First-principles data

ωB97M-V/SMD//B3LYP-D4 predicts that the reaction Si(CH3)(NH2)2-NHSiH3 + HF + H3PO4 (aq, Si-N cleavage, SiCN cluster model) (explicit solvation by 3 extra waters, 1 molar etchant in preassociated form, associative channel) (remark: this method missed its lab check; the change with temperature is unreliable; probably overstates the barrier, as another protonated group would leave first; another of the molecules may react from a side branch more easily; ωB97M-V's Si-N barriers are far below those from measured etch rates) has a ΔG‡(80 °C, largest rise from reactants or any earlier minimum) of 43.3 kJ/mol, a common logarithm of the transition-state theory (TST) rate per bond per second with 1 molar pre-associated etchant at 80 °C of 6.5, a ΔG‡(160 °C, largest rise from reactants or any earlier minimum) of 44.0 kJ/mol and a common logarithm of the transition-state theory (TST) rate per bond per second with 1 molar pre-associated etchant at 160 °C of 7.7.
ωB97M-V/SMD//B3LYP-D4 gives HF2⁻ attack on a SiF3-OSiH3 cluster representing SiO2 with Si–O bond rupture in aqueous medium (microsolvated by 6 extra waters, 1 mol/L etchant, associative route) (remark: this method missed its lab check; the change with temperature is unreliable) a ΔG‡(80 °C, largest rise from reactants or any earlier minimum) of 38.6 kJ/mol and a per-bond log10 TST rate (rate in s⁻¹) for 1 M etchant at T = 80 °C of 7.2.
ωB97M-V/SMD//B3LYP-D4 gives the Si-Si bond oxidation of SiF3-Si(GeH3)3 (SiGe cluster model) by HO2⁻ in aqueous solution (3 additional explicit water molecules, 1 M etchant, stepwise oxidation) (remark: this method missed its lab check; the change with temperature is unreliable; another path, with a much lower barrier, may be taken instead) a ΔG‡(80 °C, largest rise from reactants or any earlier minimum) of 38.7 kJ/mol and a per-bond log10 TST rate (rate in s⁻¹) for 1 M etchant at T = 80 °C of 7.1.
ωB97M-V/SMD//B3LYP-D4 predicts that the B-O bond-breaking step in the etching of borosilicate glass by aqueous F⁻ (cluster model B(OH)2-OSi(OH)3) (no added explicit water, 1 mol L⁻¹ etchant, associative reaction path) (remark: this method missed its lab check; the change with temperature is unreliable; with so few waters the barrier may be far off) has a ΔG‡(80 °C, largest rise from reactants or any earlier minimum) of 82.2 kJ/mol and a per-bond log10 TST rate (rate in s⁻¹) for 1 M etchant at T = 80 °C of 0.7.
ωB97M-V/SMD//B3LYP-D4 gives aqueous Sn-O scission with HCl as the etching species (SnF3-OSn(OH)3 cluster for SnO2) (3 additional explicit water molecules, 1 M preassociated etchant, incoming ligand binds to the metal first) (remark: this method missed its lab check; the change with temperature is unreliable; the metal has fewer neighbors than in many solids, so may react far more easily than its film; the metal may hold too few waters; ωB97M-V's barriers on metals are below measured ones; forms with a further bridge, which can be much lower, were left out) a ΔG‡(80 °C, largest rise from reactants or any earlier minimum) of 67.8 kJ/mol and a common logarithm of the transition-state theory (TST) rate per bond per second with 1 molar pre-associated etchant at 80 °C of 2.8.
ωB97M-V/SMD//B3LYP-D4 predicts that Si–O bond cleavage by H3PO4 in the low-k organosilicate cluster model Si(CH3)(OH)2-OSiH3 in aqueous solution (microsolvated by 4 extra waters, 1 mol/L etchant, associative route) (remark: this method missed its lab check; the change with temperature is unreliable) has a ΔG‡(80 °C, largest rise from reactants or any earlier minimum) of 94.5 kJ/mol, a per-bond log10 TST rate (rate in s⁻¹) for 1 M etchant at T = 80 °C of -1.1, a ΔG‡(160 °C, largest rise from reactants or any earlier minimum) of 112.3 kJ/mol and a per-bond log10 TST rate (rate in s⁻¹) for 1 M etchant at T = 160 °C of -0.6.
ωB97M-V/SMD//B3LYP-D4 gives aqueous Al-O scission with H3PO4 as the etching species (Al(OH)F(H2O)-OAl(OH)2(H2O) cluster for Al2O3) (3 additional explicit waters, etchant concentration 1 mol/L, via initial coordination of the entering group to the metal) (remark: this method missed its lab check; the change with temperature is unreliable; the metal has fewer neighbors than in many solids, so may react far more easily than its film; the metal may hold too few waters; ωB97M-V's barriers on metals are below measured ones; forms with a further bridge, which can be much lower, were left out) a ΔG‡(80 °C, largest rise from reactants or any earlier minimum) of 62.1 kJ/mol, a per-bond log10 TST rate (rate in s⁻¹) for 1 M etchant at T = 80 °C of 3.7, a ΔG‡(160 °C, largest rise from reactants or any earlier minimum) of 63.9 kJ/mol and a per-bond log10 TST rate (rate in s⁻¹) for 1 M etchant at T = 160 °C of 5.3.
ωB97M-V/SMD//B3LYP-D4 predicts that Ge-Si bond oxidation by H2O2 + NH3 in water (SiGe, cluster model GeH(SiH3)2-SiH3) (multi-step oxidation pathway, 3 extra explicit waters, 1 mol L⁻¹ pre-associated etchant) (remark: this method missed its lab check; the change with temperature is unreliable; ωB97M-V's barriers for Ge and SiGe are far above those from measured etch rates) has a ΔG‡(80 °C, largest rise from reactants or any earlier minimum) of 88.2 kJ/mol and a common logarithm of the transition-state theory (TST) rate per bond per second with 1 molar pre-associated etchant at 80 °C of -0.2.